Computed values

1. amorphous phase of Na2Si2O5, reaction Si-O + H2O → Si-OH + H-O of one molecule with one Si-O bond, at one 1.57 Å bond picked for a low transition state, with the attacked Si bonded to 4 O, and the leaving O to 1 Si and 3 Na at angles of 92°, 100° and 147° to the bond, before the molecule comes: r²SCAN+rVV10 (remark: a learned potential made the glass) Bader charge of the attacked Si 3.22 e, Bader charge of the leaving O -1.61 e
2. β-Si3N4(0001) covered with NH2 (6.0 nm⁻²) and NH (6.0 nm⁻²), band of the antisymmetric N-H stretch of hydrogen-bonded NH2 bonded to N (mixed with the N-H stretch of NH bonded to Mo and N; one mode per cell) at the reacting site after the step N-MoF5* + N2H4 → N-MoF4(NHNH2)* + HF (earlier: MoF6 binds at N-H and loses F as HF; one surface proton had also moved), computational cell 1.5 nm² in area: PBEsol (remark: the product may have lower forms) mean length of the stretching bonds 1.028 Å
3. B2 ScAg: r²SCAN with spin–orbit coupling + Boltzmann transport (remark: the same calculation in r2SCAN missed its lab check) phonon-limited resistivity at 295 K 20.2 μΩ cm, phonon-limited resistivity at 373 K 25.7 μΩ cm, phonon-limited resistivity at 673 K 46.6 μΩ cm
4. disordered RuO2 on Ru(0001) with an OH density of 3.8 nm⁻² (ruthenium native-oxide model), inhibitor layer of acetylacetone (enol) (bound by Hacac + OH* → C5H7O2* + H2O), 0.6 molecules per nm² in a 1.57 nm² surface cell: r²SCAN+rVV10 (remark: one patch of a glass that a learned potential made; sensitive to the site) fraction of the surface covered by the molecules' van der Waals spheres 0.18, diameter of the widest opening 9.5 Å, mean height of the molecules' top atoms above the surface 4.3 Å
5. SiCl3I on Si-terminated NiSi2(111): detailed balance with unit sticking on r²SCAN+rVV10//rev-vdW-DF2 (remark: the same calculation in rev-vdW-DF2 missed its lab check on binding energies) log10 of the desorption rate constant in s⁻¹ (200 °C) 11.9, log10 of the desorption rate constant in s⁻¹ (300 °C) 12.7, log10 of the desorption rate constant in s⁻¹ (400 °C) 13.2
6. vacancy-compensated Tm-doped Pca2₁ ZrO2, Tm on 12.5% of cation sites and vacancies on 3.12% of O sites, fully relaxed, one Zr28Tm4O62 special quasirandom structure (SQS), single-domain, x_1 along the long axis and x_3 along P, with P referenced to fluorite: r²SCAN+rVV10 (remark: not checked against measurements) elastic constant C44 60 GPa, elastic constant C55 66 GPa, elastic constant C66 88 GPa
7. amorphous InGaZnO4, O atom (of a hydroxyl; neighbours Ga at 1.98 Å (which has 5 O), In at 2.20 Å (6 O), Zn at 2.30 Å (5 O); H at 0.969 Å; 0.97 Å from the defect) at interstitial H (charge +1; as a hydroxyl; nearest metals Zn at 2.5 Å, Ga at 2.5 Å, In at 2.6 Å, Zn at 2.6 Å and In at 2.9 Å), 1 eV broadening, energy scale calibrated to ZnO's measured peak: r²SCAN with half a core hole (remark: not checked against measurements; a learned potential made the glass; includes a lasting rearrangement of the glass) peak cross-section of the O K-edge absorption (1st of 2 peaks) 1.11 Mb, peak cross-section of the O K-edge absorption (2nd of 2 peaks) 1.16 Mb
8. polar orthorhombic (Pca21) HfO2 with In on 18.8% of the cation sites and compensating vacancies on 4.69% of the O sites, stress-free, one quasi-random Hf26In6O61 cell, uniform polarization reversal with the polar and spacer layers swapping roles: r²SCAN+rVV10 (remark: not checked against measurements) switching barrier 50.4 meV per formula unit, energy of the reversed state relative to the start, with the dopants left in place 39.2 meV per formula unit, spontaneous polarization (half the charge switched along c) 42.6 μC/cm²
9. an N vacancy near the interface of Si3N4 on Si(001), 3.7 Å into the amorphous Si3N4 from interface 1, at a site bonded to 3 Si: TASK (remark: one site in one model; the same calculation in HSE06 missed its lab check) transition level above valence band of Si (+1/0) 0.27 eV, transition level above valence band of Si (0/-1) 0.53 eV
10. Si, H-Fe pair (H_{i}–Fe_{i}), charge +1, spin 1, about Cs symmetry, nucleus: Si with 1 H at 1.72 Å, 1 Fe at 2.30 Å and 4 Si at 2.35 to 2.55 Å, 2.3 Å from the atom with the most spin: HSE06 (remark: the isotropic part lacks core polarization) isotropic ²⁹Si hyperfine coupling a 27.1 MHz, axial ²⁹Si hyperfine coupling b (A∥ = a + 2b) -2.63 MHz
11. a-SiO2 (4.1 OH/nm²), reaction [C8H11O2Si]* + Mo(CO)6 → [C8H11O2Si]Mo(CO)5* + CO at a full inhibitor layer of trimethoxy(phenyl)silane (bound by SiPh(OMe)3 + H* → SiC8H11O2* + CH4O; 2.1 per nm²), less one molecule per cell,, at a gas pressure of 10 Pa, in a 1.45 nm² simulation cell: transition-state theory on rev-vdW-DF2//r²SCAN+rVV10 (remark: not checked against measurements; one patch of a glass that a learned potential made; the reference layer relaxed to a lower form; the slab has a lower form; with estimated vibrations) log10 of the net rate per site in s⁻¹, ignoring competing reactions (150 °C) -13.5, log10 of the net rate per site in s⁻¹, ignoring competing reactions (250 °C) -11.0, log10 of the net rate per site in s⁻¹, ignoring competing reactions (350 °C) -9.3
12. Al (Fm-3m), decohesion between adjacent (310) planes, cleaved with a step, in-plane cell dimensions 6.31 × 7.98 Å: r²SCAN+rVV10 on r²SCAN geometries (remark: not checked against measurements) relaxed work of separation (both faces together, for the lowest structure found in r2SCAN) 2.66 J/m²
13. interstitial Cl in amorphous In-Ga-Zn oxide (In:Ga:Zn = 3:1:1), at a site where it rests at charge -1 as a chloride ion, with Cl bonded to In at 2.66 Å, In at 2.77 Å, Fermi level at the conduction band minimum, against ½Cl2: DD-PBE0 (remark: a learned potential made the glass; not checked against measurements; one site in one model; includes a lasting rearrangement of the glass) formation energy (charge -1) -1.27 eV
14. Al_Ir in Ir(111) (site depth 2.2 Å): BEEF-vdW on rescaled rev-vdW-DF2 geometries (remark: the same calculation in rev-vdW-DF2 missed its lab check on pure metals) substitution energy (Al taken from solid Al, Ir returned to solid Ir) -1.86 eV, segregation energy (from the like site 4.4 Å deep, negative if this site is favored) -0.54 eV
15. AlN(10-10) with each surface Al terminated by one F and each surface N by one H, etch step *AlF + *NH + HCl(g) → *AlF-Cl + *NH-H (HCl splitting its H-Cl bond over AlF and NH), simulation box with 0.93 nm² in-plane area: r²SCAN+rVV10 computed gap of the thin slab with its surface states (before the step) 5.27 eV, computed gap of the thin slab with its surface states (at the transition state) 5.27 eV, computed gap of the thin slab with its surface states (with the products adsorbed) 5.26 eV
16. cleavage of the MoOS–S bond in gas-phase MoOS2: CCSD(T)//ωB97X-D3(BJ) (remark: not checked against measurements; some of this molecule's thresholds have a large triples correction) bond dissociation energy at 0 K 4.28 eV